{"compound": "pristine Cu(111)", "system": "F atom (bonded to Ta; F-Ta 1.84 Å) of intact adsorbed TaF5, surface coverage 1.14 nm⁻²", "method": "r2SCAN ΔSCF on r2SCAN+rVV10 geometries", "remark": "not checked against measurements", "initial-state part of the F 1s shift (relative to F bonded to Ta in gaseous TaF5, a mean over 5 such atoms, after adding the adsorbate-free surface's work function) [eV]": -0.15}
{"compound": "(101) face of alpha-cristobalite SiO2 carrying 4.9 hydroxyls per square nanometre as single silanols", "system": "F atom (in F4W; bonded to W; one of 2 alike) of the adsorbed product of the step O-H* + O-WF5* → (O)2WF4* + HF (earlier: WF6 binds at O-H and loses F as HF), surface coverage 0.61 nm⁻²", "method": "r2SCAN ΔSCF on r2SCAN+rVV10 geometries", "remark": "not checked against measurements; the product may have lower forms", "initial-state contribution to the fluorine 1s chemical shift from fluorine bonded to tungsten in WF6 vapour [eV]": -1.00}
{"compound": "bare Si(100) in the p(2×2) buckled-dimer reconstruction", "system": "F atom (in FS; bonded to S) of reacted SF4 (split into FS (on Si) and 3 × F (on Si)), surface coverage 0.85 nm⁻²", "method": "r2SCAN ΔSCF on r2SCAN+rVV10 geometries", "remark": "not checked against measurements; other products may be lower", "F 1s initial-state CLS relative to the F bonded to S in the free SF4 molecule, mean of 4 such atoms [eV]": -1.15}
{"compound": "hexagonal La2O3 with a bare (0001) surface", "system": "F atom (bonded to 2 La of the surface) of reacted ClF3 (split into ClF (on La) and 2 × F (on La)), surface coverage 0.83 nm⁻²", "method": "r2SCAN ΔSCF on r2SCAN+rVV10 geometries", "remark": "not checked against measurements; other products may be lower", "F 1s initial-state CLS relative to the F bonded to Cl in the free ClF3 molecule, mean of 3 such atoms [eV]": -2.83}
{"compound": "OH/H-terminated Si0.5Ge0.5(100) (OH on Si and H on Ge of each dimer, alternating sides along the row)", "system": "F atom (in F6Mo; bonded to Mo; accepting an H bond from O; one of 5 alike) of reacted MoF6 (split into F5Mo (on Ge) and F (on Si)), surface coverage 0.82 nm⁻²", "method": "r2SCAN ΔSCF on r2SCAN+rVV10 geometries", "remark": "not checked against measurements; one random arrangement of the alloy; other products may be lower", "initial-state contribution to the fluorine 1s chemical shift from fluorine bonded to molybdenum in MoF6 vapour [eV]": -1.77}